{"compound": "CO₂", "space_group": "Cmce", "method": "DFT-LDA", "structural energy difference relative to the R3̄c form [meV atom⁻¹]": -1.33}
{"compound": "α-N", "space_group": "Pa-3", "system": "started as Pa-3", "method": "LAK", "remark": "doubtful: it includes the strain energy of another functional's geometry", "structural energy difference relative to the R3̄c form [meV atom⁻¹]": -0.49}
{"compound": "Sc2O3", "space_group": "R-3", "method": "DFT-LDA", "structural energy difference relative to the R3̄c form [meV atom⁻¹]": 58.62}
{"compound": "cubic perovskite NiLaO₃", "method": "RPA@r²SCAN", "structural energy difference relative to the R3̄c form [meV atom⁻¹]": 34.92}
{"compound": "Ag₂F₃", "space_group": "R3̄c", "system": "initialized in the R3̄ phase", "method": "HISS", "remark": "doubtful: it includes the strain energy of another functional's geometry", "structural energy difference relative to the R3̄c form [meV atom⁻¹]": -0.020}